Relaxed structures from a DFT study of these cases:
- a 2-atom Al cluster on bare rutile TiO2(110)
- a single Al adatom on bare rutile TiO2(110)
- a 3-atom Al cluster on bare rutile TiO2(110)
- a 4-atom Al cluster on bare rutile TiO2(110)
- a 5-atom Al cluster on bare rutile TiO2(110)
- a 6-atom Al cluster on bare rutile TiO2(110)

They can include metastable forms and reference structures, such as a clean host or a free molecule. Learned potentials proposed many of the starting structures, and made any amorphous part.

A slab (Al2H12O78Ti36, net moment 2 μB), relaxed in r2SCAN+rVV10 with the first 54 atoms held:
128
Lattice="10.9719 0 0 3.3121 10.4601 0 0 0 28.6" pbc="T T F"
H 0.693 0.504 2
H 3.074 2.247 2
H 5.455 3.991 2
H 7.836 5.734 2
H 10.216 7.477 2
H 12.597 9.221 2
H 6.2 1.511 2.433
O 2.484 1.582 2.391
O 4.865 3.325 2.391
H 8.581 3.255 2.433
H 10.962 4.998 2.433
O 7.245 5.068 2.391
H 2.371 6.741 2.433
O 9.626 6.812 2.391
H 4.751 8.485 2.433
O 12.007 8.555 2.391
H 7.132 10.228 2.433
O 3.415 10.298 2.391
O 6.676 0.872 3.001
O 9.057 2.615 3.001
O 11.438 4.358 3.001
O 2.846 6.102 3.001
O 5.227 7.845 3.001
O 7.608 9.588 3.001
Ti 0 0 4.27
Ti 5.486 0 4.27
O 9.032 0.152 4.27
O 4.321 1.591 4.27
Ti 2.381 1.743 4.27
Ti 7.867 1.743 4.27
O 11.413 1.895 4.27
O 6.701 3.335 4.27
Ti 4.761 3.487 4.27
Ti 10.247 3.487 4.27
O 2.821 3.639 4.27
O 9.082 5.078 4.27
Ti 1.656 5.23 4.27
Ti 7.142 5.23 4.27
O 5.202 5.382 4.27
O 11.463 6.822 4.27
Ti 4.037 6.973 4.27
Ti 9.523 6.973 4.27
O 7.583 7.125 4.27
O 2.871 8.565 4.27
Ti 6.417 8.717 4.27
Ti 11.903 8.717 4.27
O 9.964 8.869 4.27
O 5.252 10.308 4.27
O 6.676 0.872 5.538
O 9.057 2.615 5.538
O 11.438 4.358 5.538
O 2.846 6.102 5.538
O 5.227 7.845 5.538
O 7.608 9.588 5.538
O 2.444 1.659 6.299
O 4.829 3.408 6.264
O 7.211 5.161 6.3
O 9.58 6.892 6.311
O 11.958 8.66 6.311
O 3.388 10.391 6.309
Ti 3.539 2.694 7.441
Ti 5.896 4.412 7.437
Ti 6.836 0.665 7.461
O 8.719 0.654 7.494
Ti 1.229 0.848 7.475
O 11.033 2.395 7.538
O 2.424 4.168 7.469
O 4.83 5.926 7.472
Ti 8.356 6.07 7.468
O 7.232 7.645 7.536
Ti 10.773 7.766 7.469
O 9.591 9.327 7.498
Ti 13.17 9.524 7.466
Ti 11.425 4.303 7.598
O 9.501 4.474 7.624
O 11.905 6.221 7.593
Ti 5.291 7.845 7.599
O 3.322 7.969 7.591
O 5.713 9.732 7.618
Ti 9.101 2.583 7.685
Ti 2.862 6.091 7.659
Ti 7.636 9.543 7.687
O 4.833 1.06 7.82
O 7.062 2.694 7.819
O 2.416 1.76 8.838
O 4.7 3.579 8.771
O 7.124 5.212 8.845
O 9.568 6.921 8.869
O 11.938 8.681 8.863
O 3.356 10.412 8.866
Ti 5.753 2.136 9.297
O 2.926 6.006 9.527
O 6.878 0.611 9.598
O 9.166 2.416 9.601
O 11.534 4.242 9.557
O 5.32 7.724 9.557
O 7.782 9.43 9.601
Ti 2.475 1.678 10.62
Ti 7.175 5.118 10.616
Ti 12.037 8.56 10.648
Ti 9.582 6.787 10.651
Ti 3.471 10.359 10.655
O 4.553 1.474 10.822
O 6.756 3.09 10.823
O 9.109 4.952 10.923
Ti 1.654 5.103 10.902
Ti 4.169 6.95 10.906
O 5.393 10.258 10.949
Ti 8.185 1.528 11.029
O 0.591 1.771 11.028
Ti 10.364 3.378 11.043
O 11.553 6.721 10.96
O 7.687 6.953 10.998
O 2.938 8.435 10.979
Ti 6.488 8.603 11.039
Ti 8.925 10.101 11.034
O 5.384 5.312 11.147
O 10.127 8.653 11.129
O 12.484 10.389 11.147
O 2.841 3.456 11.151
Al 4.136 4.348 12.04
Al 5.615 2.33 12.114
O 11.476 4.32 12.094
O 3.086 5.788 12.094
O 5.272 7.803 12.094
O 6.663 0.901 12.19
O 9.16 2.505 12.154
O 7.7 9.459 12.154

A slab (Al2H12O78Ti36, net moment 2 μB), relaxed in r2SCAN+rVV10 with the first 54 atoms held:
128
Lattice="10.9719 0 0 3.3121 10.4601 0 0 0 28.6" pbc="T T F"
H 0.693 0.504 2
H 3.074 2.247 2
H 5.455 3.991 2
H 7.836 5.734 2
H 10.216 7.477 2
H 12.597 9.221 2
H 6.2 1.511 2.433
O 2.484 1.582 2.391
O 4.865 3.325 2.391
H 8.581 3.255 2.433
H 10.962 4.998 2.433
O 7.245 5.068 2.391
H 2.371 6.741 2.433
O 9.626 6.812 2.391
H 4.751 8.485 2.433
O 12.007 8.555 2.391
H 7.132 10.228 2.433
O 3.415 10.298 2.391
O 6.676 0.872 3.001
O 9.057 2.615 3.001
O 11.438 4.358 3.001
O 2.846 6.102 3.001
O 5.227 7.845 3.001
O 7.608 9.588 3.001
Ti 0 0 4.27
Ti 5.486 0 4.27
O 9.032 0.152 4.27
O 4.321 1.591 4.27
Ti 2.381 1.743 4.27
Ti 7.867 1.743 4.27
O 11.413 1.895 4.27
O 6.701 3.335 4.27
Ti 4.761 3.487 4.27
Ti 10.247 3.487 4.27
O 2.821 3.639 4.27
O 9.082 5.078 4.27
Ti 1.656 5.23 4.27
Ti 7.142 5.23 4.27
O 5.202 5.382 4.27
O 11.463 6.822 4.27
Ti 4.037 6.973 4.27
Ti 9.523 6.973 4.27
O 7.583 7.125 4.27
O 2.871 8.565 4.27
Ti 6.417 8.717 4.27
Ti 11.903 8.717 4.27
O 9.964 8.869 4.27
O 5.252 10.308 4.27
O 6.676 0.872 5.538
O 9.057 2.615 5.538
O 11.438 4.358 5.538
O 2.846 6.102 5.538
O 5.227 7.845 5.538
O 7.608 9.588 5.538
O 2.416 1.717 6.31
O 4.805 3.464 6.32
O 7.18 5.192 6.331
O 9.545 6.934 6.32
O 11.932 8.685 6.31
O 3.342 10.434 6.311
Ti 1.218 0.867 7.466
Ti 3.598 2.603 7.484
O 2.446 4.188 7.529
Ti 5.976 4.332 7.49
O 4.813 5.921 7.526
Ti 2.85 6.073 7.5
Ti 8.365 6.081 7.49
O 7.196 7.665 7.526
Ti 5.257 7.812 7.476
Ti 10.731 7.827 7.484
O 9.562 9.399 7.528
Ti 7.641 9.582 7.501
Ti 13.105 9.571 7.466
O 8.63 0.681 7.55
O 4.746 1.014 7.575
O 11.039 2.445 7.55
O 7.13 2.754 7.638
O 9.515 4.501 7.638
O 11.894 6.248 7.575
O 3.313 8 7.6
O 5.667 9.724 7.6
Ti 6.699 0.849 7.661
Ti 9.086 2.584 7.666
Ti 11.461 4.336 7.661
O 10.952 0.041 8.838
O 2.403 1.756 8.85
O 11.897 8.708 8.85
O 4.771 3.484 8.878
O 7.131 5.257 8.893
O 9.534 6.973 8.878
O 2.871 6.059 9.529
O 5.321 7.727 9.548
O 7.651 9.558 9.529
O 6.681 0.746 9.609
O 9.144 2.506 9.579
O 11.566 4.322 9.609
Ti 10.912 0.093 10.614
Ti 3.869 7.089 10.599
Ti 6.367 8.919 10.599
Ti 2.462 1.781 10.656
Ti 4.798 3.325 10.679
Ti 7.259 5.083 10.664
Ti 9.677 6.898 10.679
Ti 11.854 8.659 10.656
O 6.769 3.275 10.91
O 9.13 5.003 10.909
O 2.903 8.615 10.882
O 5.205 10.301 10.882
Ti 7.935 1.694 11.034
Ti 10.285 3.414 11.034
Ti 1.667 5.1 11.046
Ti 8.928 10.418 11.047
O 9.084 0.069 11.058
O 4.327 1.492 11.072
O 11.486 1.829 11.059
O 2.931 3.605 11.13
O 11.567 6.793 11.072
O 9.975 8.762 11.13
O 5.362 5.223 11.292
O 7.698 6.931 11.296
O 6.707 0.819 12.147
O 9.096 2.572 12.123
O 11.488 4.321 12.147
O 3.139 6.145 12.122
O 7.488 9.331 12.121
O 5.344 7.697 12.2
Al 4.799 6.065 12.811
Al 7.064 7.725 12.812

A slab (Al2H12O78Ti36, net moment 1 μB), relaxed in r2SCAN+rVV10 with the first 54 atoms held:
128
Lattice="10.9719 0 0 3.3121 10.4601 0 0 0 28.6" pbc="T T F"
H 0.693 0.504 2
H 3.074 2.247 2
H 5.455 3.991 2
H 7.836 5.734 2
H 10.216 7.477 2
H 12.597 9.221 2
H 6.2 1.511 2.433
O 2.484 1.582 2.391
O 4.865 3.325 2.391
H 8.581 3.255 2.433
H 10.962 4.998 2.433
O 7.245 5.068 2.391
H 2.371 6.741 2.433
O 9.626 6.812 2.391
H 4.751 8.485 2.433
O 12.007 8.555 2.391
H 7.132 10.228 2.433
O 3.415 10.298 2.391
O 6.676 0.872 3.001
O 9.057 2.615 3.001
O 11.438 4.358 3.001
O 2.846 6.102 3.001
O 5.227 7.845 3.001
O 7.608 9.588 3.001
Ti 0 0 4.27
Ti 5.486 0 4.27
O 9.032 0.152 4.27
O 4.321 1.591 4.27
Ti 2.381 1.743 4.27
Ti 7.867 1.743 4.27
O 11.413 1.895 4.27
O 6.701 3.335 4.27
Ti 4.761 3.487 4.27
Ti 10.247 3.487 4.27
O 2.821 3.639 4.27
O 9.082 5.078 4.27
Ti 1.656 5.23 4.27
Ti 7.142 5.23 4.27
O 5.202 5.382 4.27
O 11.463 6.822 4.27
Ti 4.037 6.973 4.27
Ti 9.523 6.973 4.27
O 7.583 7.125 4.27
O 2.871 8.565 4.27
Ti 6.417 8.717 4.27
Ti 11.903 8.717 4.27
O 9.964 8.869 4.27
O 5.252 10.308 4.27
O 6.676 0.872 5.538
O 9.057 2.615 5.538
O 11.438 4.358 5.538
O 2.846 6.102 5.538
O 5.227 7.845 5.538
O 7.608 9.588 5.538
O 2.401 1.717 6.309
O 4.788 3.47 6.306
O 7.164 5.21 6.307
O 9.556 6.958 6.309
O 11.932 8.686 6.313
O 3.348 10.434 6.313
O 8.646 0.69 7.519
Ti 6.682 0.842 7.528
Ti 1.223 0.851 7.477
O 11.023 2.429 7.538
Ti 3.585 2.612 7.464
Ti 9.092 2.609 7.527
Ti 5.968 4.351 7.473
Ti 8.346 6.1 7.462
Ti 10.739 7.819 7.476
O 9.583 9.409 7.541
Ti 13.116 9.576 7.464
O 4.753 1.028 7.565
O 7.123 2.77 7.587
O 2.422 4.17 7.559
O 9.498 4.505 7.563
O 4.814 5.922 7.556
O 11.881 6.25 7.604
O 7.207 7.673 7.558
O 3.296 7.997 7.597
O 5.681 9.744 7.603
Ti 11.453 4.339 7.698
Ti 2.866 6.085 7.674
Ti 5.246 7.828 7.673
Ti 7.631 9.575 7.703
O 4.751 3.492 8.847
O 7.153 5.251 8.848
O 10.966 0.004 8.867
O 2.405 1.731 8.862
O 9.541 6.957 8.862
O 11.915 8.734 8.867
O 6.704 0.813 9.511
O 9.117 2.58 9.507
O 11.43 4.287 9.583
O 2.878 6.036 9.56
O 5.292 7.803 9.561
O 7.685 9.581 9.583
Ti 7.752 1.917 10.549
Ti 4.715 3.49 10.637
Ti 7.162 5.285 10.636
Ti 11.943 8.631 10.646
Ti 3.394 10.406 10.647
Ti 2.435 1.703 10.652
Ti 9.559 6.919 10.65
O 6.682 3.375 10.882
O 2.892 8.55 10.934
O 4.364 1.614 10.999
O 11.464 1.805 11.025
Ti 10.308 3.443 11.046
O 2.846 3.568 11.019
O 9.057 5.057 10.996
Ti 1.7 5.201 11.028
O 5.262 5.315 11.035
O 11.479 6.816 10.974
Ti 4.074 6.937 11.014
O 7.656 7.089 11.015
Ti 6.445 8.678 11.028
O 10.046 8.8 11.021
O 5.263 10.298 10.98
Ti 8.837 10.4 11.05
O 9.126 0.033 11.222
O 6.873 0.872 12.078
O 9.008 2.442 12.073
O 11.435 4.32 12.118
O 2.866 6.077 12.099
O 5.258 7.827 12.1
O 7.662 9.586 12.119
Al 8.538 0.848 12.803
Al 9.479 0.229 15.329

A slab (Al2H12O78Ti36, net moment 0.7 μB), relaxed in r2SCAN+rVV10 with the first 54 atoms held:
128
Lattice="10.9719 0 0 3.3121 10.4601 0 0 0 28.6" pbc="T T F"
H 0.693 0.504 2
H 3.074 2.247 2
H 5.455 3.991 2
H 7.836 5.734 2
H 10.216 7.477 2
H 12.597 9.221 2
H 6.2 1.511 2.433
O 2.484 1.582 2.391
O 4.865 3.325 2.391
H 8.581 3.255 2.433
H 10.962 4.998 2.433
O 7.245 5.068 2.391
H 2.371 6.741 2.433
O 9.626 6.812 2.391
H 4.751 8.485 2.433
O 12.007 8.555 2.391
H 7.132 10.228 2.433
O 3.415 10.298 2.391
O 6.676 0.872 3.001
O 9.057 2.615 3.001
O 11.438 4.358 3.001
O 2.846 6.102 3.001
O 5.227 7.845 3.001
O 7.608 9.588 3.001
Ti 0 0 4.27
Ti 5.486 0 4.27
O 9.032 0.152 4.27
O 4.321 1.591 4.27
Ti 2.381 1.743 4.27
Ti 7.867 1.743 4.27
O 11.413 1.895 4.27
O 6.701 3.335 4.27
Ti 4.761 3.487 4.27
Ti 10.247 3.487 4.27
O 2.821 3.639 4.27
O 9.082 5.078 4.27
Ti 1.656 5.23 4.27
Ti 7.142 5.23 4.27
O 5.202 5.382 4.27
O 11.463 6.822 4.27
Ti 4.037 6.973 4.27
Ti 9.523 6.973 4.27
O 7.583 7.125 4.27
O 2.871 8.565 4.27
Ti 6.417 8.717 4.27
Ti 11.903 8.717 4.27
O 9.964 8.869 4.27
O 5.252 10.308 4.27
O 6.676 0.872 5.538
O 9.057 2.615 5.538
O 11.438 4.358 5.538
O 2.846 6.102 5.538
O 5.227 7.845 5.538
O 7.608 9.588 5.538
O 2.399 1.738 6.308
O 4.775 3.478 6.308
O 7.161 5.23 6.31
O 9.528 6.975 6.313
O 11.914 8.723 6.313
O 3.321 10.452 6.31
Ti 1.212 0.857 7.465
Ti 3.59 2.605 7.473
Ti 5.974 4.344 7.465
Ti 11.43 4.346 7.528
Ti 2.869 6.111 7.528
Ti 8.336 6.106 7.476
O 11.878 6.264 7.536
Ti 10.727 7.842 7.465
Ti 13.104 9.598 7.475
O 8.643 0.704 7.592
O 4.737 1.032 7.569
O 11.026 2.45 7.553
O 7.129 2.784 7.574
O 2.429 4.184 7.573
O 9.501 4.526 7.554
O 4.8 5.925 7.552
O 7.183 7.67 7.592
O 3.281 8.006 7.554
O 9.569 9.417 7.586
O 5.658 9.741 7.574
Ti 6.685 0.868 7.673
Ti 9.07 2.614 7.702
Ti 5.232 7.838 7.702
Ti 7.617 9.585 7.673
O 0.01 0.004 8.863
O 2.398 1.712 8.85
O 4.798 3.47 8.85
O 7.147 5.231 8.863
O 9.555 6.959 8.866
O 11.92 8.691 8.866
O 11.416 4.36 9.512
O 2.861 6.13 9.511
O 6.685 0.901 9.563
O 9.1 2.655 9.585
O 5.185 7.824 9.585
O 7.587 9.596 9.563
Ti 2.394 1.671 10.638
Ti 4.837 3.461 10.638
Ti 1.803 5.04 10.551
Ti 9.476 7.003 10.646
Ti 11.901 8.778 10.645
Ti 10.971 0.033 10.652
Ti 7.122 5.249 10.652
O 2.875 3.577 10.894
Ti 5.485 0.012 11.015
O 9.05 0.133 10.984
O 4.297 1.636 11.031
Ti 7.859 1.749 11.029
O 11.473 1.894 11.009
O 6.709 3.383 11.011
O 9.064 5.142 11.015
O 5.196 5.333 11.009
O 7.606 7.11 10.984
O 2.826 8.609 11.015
Ti 6.425 8.734 11.029
O 9.983 8.854 10.953
O 5.215 10.323 11.011
Ti 10.224 3.508 11.051
Ti 4.035 7.01 11.051
O 11.413 6.901 11.19
O 6.689 0.876 12.101
O 9.09 2.635 12.12
O 11.518 4.514 12.08
O 2.684 6.08 12.079
O 5.209 7.828 12.12
O 7.609 9.586 12.1
Al 11.987 6.116 12.798
Al 11.199 7.163 15.261

A slab (Al2H12O78Ti36, net moment 3.1 μB), relaxed in r2SCAN+rVV10 with the first 54 atoms held:
128
Lattice="10.9719 0 0 3.3121 10.4601 0 0 0 28.6" pbc="T T F"
H 0.693 0.504 2
H 3.074 2.247 2
H 5.455 3.991 2
H 7.836 5.734 2
H 10.216 7.477 2
H 12.597 9.221 2
H 6.2 1.511 2.433
O 2.484 1.582 2.391
O 4.865 3.325 2.391
H 8.581 3.255 2.433
H 10.962 4.998 2.433
O 7.245 5.068 2.391
H 2.371 6.741 2.433
O 9.626 6.812 2.391
H 4.751 8.485 2.433
O 12.007 8.555 2.391
H 7.132 10.228 2.433
O 3.415 10.298 2.391
O 6.676 0.872 3.001
O 9.057 2.615 3.001
O 11.438 4.358 3.001
O 2.846 6.102 3.001
O 5.227 7.845 3.001
O 7.608 9.588 3.001
Ti 0 0 4.27
Ti 5.486 0 4.27
O 9.032 0.152 4.27
O 4.321 1.591 4.27
Ti 2.381 1.743 4.27
Ti 7.867 1.743 4.27
O 11.413 1.895 4.27
O 6.701 3.335 4.27
Ti 4.761 3.487 4.27
Ti 10.247 3.487 4.27
O 2.821 3.639 4.27
O 9.082 5.078 4.27
Ti 1.656 5.23 4.27
Ti 7.142 5.23 4.27
O 5.202 5.382 4.27
O 11.463 6.822 4.27
Ti 4.037 6.973 4.27
Ti 9.523 6.973 4.27
O 7.583 7.125 4.27
O 2.871 8.565 4.27
Ti 6.417 8.717 4.27
Ti 11.903 8.717 4.27
O 9.964 8.869 4.27
O 5.252 10.308 4.27
O 6.676 0.872 5.538
O 9.057 2.615 5.538
O 11.438 4.358 5.538
O 2.846 6.102 5.538
O 5.227 7.845 5.538
O 7.608 9.588 5.538
O 2.43 1.666 6.304
O 4.824 3.417 6.266
O 7.209 5.167 6.304
O 9.575 6.903 6.316
O 11.949 8.666 6.313
O 3.385 10.404 6.313
Ti 3.543 2.683 7.435
Ti 5.908 4.405 7.438
Ti 6.832 0.668 7.453
O 8.71 0.67 7.486
Ti 1.228 0.834 7.485
O 11.025 2.407 7.546
O 2.421 4.17 7.47
O 4.829 5.931 7.478
Ti 8.368 6.068 7.468
O 7.224 7.657 7.543
Ti 10.784 7.77 7.477
O 9.577 9.337 7.497
Ti 13.171 9.519 7.473
Ti 11.438 4.313 7.59
O 9.507 4.466 7.627
O 11.902 6.219 7.591
Ti 5.28 7.833 7.591
O 3.325 7.971 7.586
O 5.716 9.725 7.633
Ti 9.107 2.575 7.684
Ti 2.869 6.083 7.656
Ti 7.641 9.537 7.689
O 4.833 1.063 7.814
O 7.059 2.694 7.816
O 2.416 1.766 8.842
O 4.701 3.579 8.769
O 7.124 5.211 8.851
O 9.565 6.921 8.872
O 11.947 8.687 8.86
O 3.343 10.406 8.868
Ti 5.744 2.143 9.318
O 2.921 6.014 9.529
O 6.872 0.621 9.597
O 9.165 2.419 9.593
O 11.539 4.246 9.554
O 5.314 7.729 9.555
O 7.778 9.439 9.595
Ti 2.468 1.688 10.621
Ti 7.166 5.13 10.622
Ti 9.588 6.788 10.651
Ti 12.05 8.582 10.658
Ti 3.421 10.336 10.668
O 4.547 1.478 10.829
O 6.749 3.094 10.834
O 9.104 4.961 10.923
Ti 1.651 5.123 10.9
Ti 4.171 6.956 10.911
O 5.387 10.271 10.934
Ti 8.182 1.545 11.032
O 0.594 1.773 11.01
Ti 10.377 3.38 11.033
O 11.537 6.716 10.958
O 7.692 6.954 10.99
O 2.948 8.424 11.027
Ti 6.474 8.627 11.029
Ti 8.931 10.099 11.04
O 10.109 8.642 11.123
O 2.842 3.454 11.151
O 5.387 5.307 11.162
O 12.469 10.406 11.186
Al 4.13 4.347 12.049
Al 5.608 2.328 12.127
O 9.162 2.522 12.149
O 11.479 4.319 12.09
O 3.083 5.787 12.098
O 5.289 7.795 12.092
O 7.697 9.463 12.149
O 6.657 0.899 12.195

A slab (Al2H12O78Ti36, net moment 4 μB), relaxed in r2SCAN+rVV10 with the first 54 atoms held:
128
Lattice="10.9719 0 0 3.3121 10.4601 0 0 0 28.6" pbc="T T F"
H 0.693 0.504 2
H 3.074 2.247 2
H 5.455 3.991 2
H 7.836 5.734 2
H 10.216 7.477 2
H 12.597 9.221 2
H 6.2 1.511 2.433
O 2.484 1.582 2.391
O 4.865 3.325 2.391
H 8.581 3.255 2.433
H 10.962 4.998 2.433
O 7.245 5.068 2.391
H 2.371 6.741 2.433
O 9.626 6.812 2.391
H 4.751 8.485 2.433
O 12.007 8.555 2.391
H 7.132 10.228 2.433
O 3.415 10.298 2.391
O 6.676 0.872 3.001
O 9.057 2.615 3.001
O 11.438 4.358 3.001
O 2.846 6.102 3.001
O 5.227 7.845 3.001
O 7.608 9.588 3.001
Ti 0 0 4.27
Ti 5.486 0 4.27
O 9.032 0.152 4.27
O 4.321 1.591 4.27
Ti 2.381 1.743 4.27
Ti 7.867 1.743 4.27
O 11.413 1.895 4.27
O 6.701 3.335 4.27
Ti 4.761 3.487 4.27
Ti 10.247 3.487 4.27
O 2.821 3.639 4.27
O 9.082 5.078 4.27
Ti 1.656 5.23 4.27
Ti 7.142 5.23 4.27
O 5.202 5.382 4.27
O 11.463 6.822 4.27
Ti 4.037 6.973 4.27
Ti 9.523 6.973 4.27
O 7.583 7.125 4.27
O 2.871 8.565 4.27
Ti 6.417 8.717 4.27
Ti 11.903 8.717 4.27
O 9.964 8.869 4.27
O 5.252 10.308 4.27
O 6.676 0.872 5.538
O 9.057 2.615 5.538
O 11.438 4.358 5.538
O 2.846 6.102 5.538
O 5.227 7.845 5.538
O 7.608 9.588 5.538
O 2.414 1.662 6.305
O 4.822 3.436 6.292
O 7.252 5.196 6.255
O 9.558 6.905 6.296
O 11.944 8.665 6.308
O 3.349 10.428 6.329
Ti 3.669 2.448 7.334
Ti 6.156 4.269 7.316
Ti 2.79 6.193 7.416
Ti 10.661 7.803 7.444
O 8.663 0.68 7.542
Ti 1.146 0.849 7.513
O 2.446 4.157 7.526
Ti 11.344 4.353 7.491
O 4.822 5.876 7.522
Ti 5.282 7.941 7.515
O 9.611 9.381 7.542
Ti 13.074 9.554 7.486
O 11.044 2.47 7.561
O 7.142 2.742 7.649
Ti 8.341 6.107 7.649
O 11.909 6.232 7.604
O 7.171 7.619 7.591
O 3.304 7.972 7.604
Ti 6.724 0.779 7.693
O 4.772 1.022 7.665
Ti 9.103 2.537 7.726
O 9.496 4.5 7.726
Ti 7.639 9.521 7.705
O 5.673 9.773 7.699
O 2.454 2.002 8.928
O 6.861 5.217 8.93
O 9.629 7.002 8.905
O 11.949 8.682 8.877
O 14.282 10.459 8.872
O 4.626 3.642 8.99
Al 2.563 3.954 9.301
Al 4.963 5.706 9.296
O 3.104 5.743 9.519
O 6.757 0.769 9.586
O 9.177 2.51 9.61
O 5.229 7.478 9.636
O 7.687 9.444 9.611
O 11.778 4.251 9.657
Ti 2.423 1.517 10.745
Ti 9.575 6.87 10.693
Ti 11.963 8.652 10.655
Ti 3.405 10.397 10.668
Ti 4.934 3.254 10.802
Ti 7.359 5.133 10.753
O 5.298 10.127 10.948
O 9.121 0.005 11.04
O 4.391 1.512 11.031
O 6.765 3.254 11.027
O 2.929 3.544 11.047
O 9.254 4.987 10.989
O 5.262 5.253 11.04
O 2.905 8.491 11.028
Ti 8.935 10.323 11.043
Ti 7.965 1.59 11.056
Ti 10.319 3.314 11.098
O 11.539 6.779 11.052
Ti 6.583 8.62 11.088
O 10.09 8.746 11.055
O 0.559 1.738 11.163
O 7.701 6.974 11.163
Ti 12.566 5.219 11.395
Ti 4.083 7.042 11.386
O 6.751 0.779 12.135
O 9.128 2.513 12.152
O 7.691 9.505 12.152
O 11.446 4.246 12.315
O 5.341 7.823 12.302
O 2.909 6.038 12.353

A slab (Al2H12O78Ti36, net moment 6 μB), relaxed in r2SCAN+rVV10 with the first 54 atoms held:
128
Lattice="10.9719 0 0 3.3121 10.4601 0 0 0 28.6" pbc="T T F"
H 0.693 0.504 2
H 3.074 2.247 2
H 5.455 3.991 2
H 7.836 5.734 2
H 10.216 7.477 2
H 12.597 9.221 2
H 6.2 1.511 2.433
O 2.484 1.582 2.391
O 4.865 3.325 2.391
H 8.581 3.255 2.433
H 10.962 4.998 2.433
O 7.245 5.068 2.391
H 2.371 6.741 2.433
O 9.626 6.812 2.391
H 4.751 8.485 2.433
O 12.007 8.555 2.391
H 7.132 10.228 2.433
O 3.415 10.298 2.391
O 6.676 0.872 3.001
O 9.057 2.615 3.001
O 11.438 4.358 3.001
O 2.846 6.102 3.001
O 5.227 7.845 3.001
O 7.608 9.588 3.001
Ti 0 0 4.27
Ti 5.486 0 4.27
O 9.032 0.152 4.27
O 4.321 1.591 4.27
Ti 2.381 1.743 4.27
Ti 7.867 1.743 4.27
O 11.413 1.895 4.27
O 6.701 3.335 4.27
Ti 4.761 3.487 4.27
Ti 10.247 3.487 4.27
O 2.821 3.639 4.27
O 9.082 5.078 4.27
Ti 1.656 5.23 4.27
Ti 7.142 5.23 4.27
O 5.202 5.382 4.27
O 11.463 6.822 4.27
Ti 4.037 6.973 4.27
Ti 9.523 6.973 4.27
O 7.583 7.125 4.27
O 2.871 8.565 4.27
Ti 6.417 8.717 4.27
Ti 11.903 8.717 4.27
O 9.964 8.869 4.27
O 5.252 10.308 4.27
O 6.676 0.872 5.538
O 9.057 2.615 5.538
O 11.438 4.358 5.538
O 2.846 6.102 5.538
O 5.227 7.845 5.538
O 7.608 9.588 5.538
O 2.396 1.719 6.301
O 4.8 3.485 6.31
O 7.172 5.225 6.277
O 9.528 6.963 6.301
O 11.936 8.723 6.31
O 3.346 10.447 6.276
Ti 3.672 2.49 7.329
Ti 10.646 7.949 7.328
Ti 11.328 4.258 7.37
Ti 2.983 6.182 7.374
O 2.418 4.201 7.534
Ti 6.048 4.409 7.536
O 11.896 6.241 7.539
Ti 13.191 9.636 7.538
Ti 1.155 0.827 7.575
O 11.022 2.442 7.6
O 9.505 4.514 7.613
O 4.811 5.933 7.597
Ti 8.302 6.054 7.578
O 3.297 7.999 7.61
O 9.57 9.409 7.64
O 8.632 0.651 7.652
Ti 6.725 0.887 7.707
O 4.737 1.026 7.652
O 7.075 2.777 7.665
O 7.231 7.674 7.668
Ti 7.597 9.559 7.718
O 5.688 9.781 7.682
Ti 9.037 2.58 7.782
Ti 5.274 7.86 7.812
O 2.37 2.06 8.965
O 4.485 3.603 8.969
O 7.134 5.23 8.958
O 9.84 6.843 8.967
O 11.948 8.393 8.971
O 3.326 10.434 8.959
Al 2.511 4.064 9.301
Al 11.795 6.369 9.304
O 6.686 0.851 9.613
O 9.124 2.637 9.646
O 11.648 4.49 9.59
O 2.661 5.944 9.577
O 7.631 9.578 9.639
O 5.197 7.797 9.664
Ti 0.056 0.009 10.76
Ti 2.359 1.63 10.771
Ti 4.879 3.446 10.751
Ti 7.188 5.251 10.759
Ti 9.429 6.958 10.774
Ti 11.922 8.813 10.753
O 9.05 0.126 10.992
O 6.703 3.33 10.984
O 4.31 1.658 11.103
Ti 7.826 1.69 11.053
O 11.455 1.882 11.142
O 2.807 3.671 11.05
O 9.103 5.092 11.137
O 5.194 5.305 11.111
O 11.511 6.768 11.052
O 7.579 7.109 11.124
O 2.819 8.55 11.107
Ti 6.477 8.736 11.102
O 10.046 8.808 11.11
O 5.259 10.279 11.116
Ti 8.806 10.442 11.08
Ti 10.174 3.41 11.197
Ti 4.112 7.006 11.21
Ti 1.66 5.209 11.622
O 6.694 0.864 12.163
O 9.023 2.569 12.209
O 5.253 7.842 12.229
O 7.639 9.59 12.185
O 11.373 4.289 12.421
O 2.924 6.136 12.423
